First-principles data

When Co5Ni2Si2Ge2 (P3m1) (+2% uniaxial strain along [11-20]) is calculated with GGA-PBEsol, the mean transverse strain ε_trans is -0.654 %. When Ni3Ga (I4/mmm) (+1.5% uniaxial strain along [110]) is calculated with r²SCAN, the mean transverse strain ε_trans is -0.573 %. When Sn₃V₂S₆Se₄ (No. 156) (uniaxial strain ∥ [112̄0]: +3%) is calculated with r²SCAN+D3(BJ), the mean transverse strain ε_trans is -0.979 %. When Sn₂Os₃Nb₂ (No. 160) (uniaxial strain ∥ [0001]: -3%) is calculated with r²SCAN, the mean transverse strain ε_trans is 0.858 %. When Sn₂CuPd₉ (No. 123) (uniaxial strain ∥ [110]: -2%) is calculated with r²SCAN, the mean transverse strain ε_trans is 0.780 %. We ran r²SCAN on Ga₃InCo₄La₂ (No. 115) (uniaxial strain ∥ [001]: -0.5%) and found that its mean transverse strain ε_trans is 0.187 %. We ran r²SCAN on Ga₂Cu₂YBa (No. 164) (uniaxial strain ∥ [11̄00]: +2.4%) and found that its mean transverse strain ε_trans is -0.723 %. When rhombohedral FeLaO₃ (uniaxial strain ∥ [112̄0]: -2%) is calculated with r²SCAN, the mean transverse strain ε_trans is 0.579 %. When Te₃As₄ (No. 166) (uniaxial strain ∥ [0001]: +3%) is calculated with r²SCAN+D3(BJ), the mean transverse strain ε_trans is -0.513 %. We ran r²SCAN on AlCuAg₂Se₄ (No. 82) (uniaxial strain ∥ [001]: +2.4%) and found that its mean transverse strain ε_trans is -1.017 %. We ran r²SCAN on V5MnSi2 (P-4m2) (+1.5% uniaxial strain along [001]) and found that its mean transverse strain ε_trans is -0.295 %. When Co₃Ti₃Ge₂Si (No. 189) (uniaxial strain ∥ [112̄0]: -1%) is calculated with GGA-PBEsol, the mean transverse strain ε_trans is 0.306 %. When chalcopyrite SnZnAs₂ (uniaxial strain ∥ [110]: +2.4%) is calculated with HSE, the mean transverse strain ε_trans is -0.578 %. We ran r²SCAN on Zr2NbSi2 (P4/mbm) (-1.2% uniaxial strain along [110]) and found that its mean transverse strain ε_trans is 0.322 %. We ran r²SCAN on Pd₂CoTi₂Si₄ (No. 164) (uniaxial strain ∥ [112̄0]: +1.6%) and found that its mean transverse strain ε_trans is -0.559 %. When MgZnSiAl₂ (No. 107) (uniaxial strain ∥ [110]: +1%) is calculated with r²SCAN, the mean transverse strain ε_trans is -0.330 %. When Ga₃In₃PAs₅ (No. 146) (uniaxial strain ∥ [0001]: +0.5%) is calculated with r²SCAN, the mean transverse strain ε_trans is -0.086 %. When gamma-AlTi (No. 123) (uniaxial strain ∥ [110]: +0.75%) is calculated with r²SCAN, the mean transverse strain ε_trans is -0.226 %. When In₂Ni₃AgZr₂ (No. 115) (uniaxial strain ∥ [001]: +1.5%) is calculated with r²SCAN, the mean transverse strain ε_trans is -0.622 %. We ran r²SCAN on Cd₃Ag₃Mg₂ (No. 187) (uniaxial strain ∥ [11̄00]: +1.6%) and found that its mean transverse strain ε_trans is -0.418 %. We ran r²SCAN on SnNiCu₂ (No. 123) (uniaxial strain ∥ [110]: -1.5%) and found that its mean transverse strain ε_trans is 0.481 %. When Al₃Ga₃N₄P₂ (No. 156) (uniaxial strain ∥ [112̄0]: -3%) is calculated with r²SCAN, the mean transverse strain ε_trans is 0.734 %. When AlAgS₂ (No. 156) (uniaxial strain ∥ [112̄0]: +1%) is calculated with HSE, the mean transverse strain ε_trans is -0.251 %. When OsCsF₆ (No. 166) (uniaxial strain ∥ [11̄00]: +1%) is calculated with HSE, the mean transverse strain ε_trans is -0.242 %. We ran r²SCAN on RuCo2Ni2Si10 (R3m) (+1.2% uniaxial strain along [0001]) and found that its mean transverse strain ε_trans is -0.333 %. We ran HSE on HfAc₂N₂S₂ (No. 139) (uniaxial strain ∥ [001]: -1.5%) and found that its mean transverse strain ε_trans is 0.192 %. We ran r²SCAN on Cu5Zn4In (P4/mmm) (-0.8% uniaxial strain along [110]) and found that its mean transverse strain ε_trans is 0.238 %. We ran GGA-PBEsol on layered CrLiO₂ (No. 166) (uniaxial strain ∥ [0001]: -0.8%) (remark: not the ground state) and found that its mean transverse strain ε_trans is 0.111 %. We ran r²SCAN on RuNiF₆ (No. 149) (uniaxial strain ∥ [11̄00]: -3%) and found that its mean transverse strain ε_trans is 0.897 %. We ran r²SCAN on CaWO4 (I41/a) (-3% uniaxial strain along [001]) and found that its mean transverse strain ε_trans is 0.685 %. We ran GGA-PBEsol on Co₃AlRu₃ (No. 160) (uniaxial strain ∥ [0001]: -2.4%) (remark: not the ground state) and found that its mean transverse strain ε_trans is 0.605 %. We ran GGA-PBEsol on AuAgCs₂Cl₆ (No. 139) (uniaxial strain ∥ [001]: +0.8%) and found that its mean transverse strain ε_trans is -0.091 %.